{"formula": "Al7BN8", "sg": "Cm, #8", "case": "Zn interstitial, chemically ordered alloy", "xc": "DFT-HSE06", "nearest-neighbour Zn–N distance, charge state +2 [angstrom]": 1.91, "nearest-neighbour Zn–B distance, charge state 0 [angstrom]": 1.90}